{"formula": "TaSn2VTe7Se", "sg": "Pm", "xc": "v2-sregTM", "calculated energy gap [eV]": 0.00}
{"formula": "K2RbI3", "sg": "Immm", "case": "(010) slab, 10.7 Å film", "xc": "PBEsol+D3(BJ)", "calculated energy gap [eV]": 3.77}
{"formula": "Pt3Cs2Te4", "sg": "Fmmm", "case": "(110) slab, 12.1 Å film", "xc": "HSEsol", "calculated energy gap [eV]": 0.00}
{"formula": "ordered WS1.5Te0.5", "sg": "P2/m", "case": "sheet, 1 layer", "xc": "HISS", "calculated energy gap [eV]": 2.24}
{"formula": "Cs2BaZnCdS4", "sg": "Cm", "xc": "HSE06 hybrid DFT", "calculated energy gap [eV]": 3.02}
{"formula": "AlAg6", "sg": "R-3", "case": "(0001) slab, 4.7 Å film", "xc": "HSE06 hybrid DFT", "calculated energy gap [eV]": 0.00}
{"formula": "LaBaTe2", "sg": "R-3m", "case": "(10-10) slab, 5.4 Å film", "xc": "HSE06 hybrid DFT", "calculated energy gap [eV]": 0.00}
{"formula": "PtLaGe2", "sg": "Cmcm", "xc": "HSE06 hybrid DFT", "calculated energy gap [eV]": 0.00}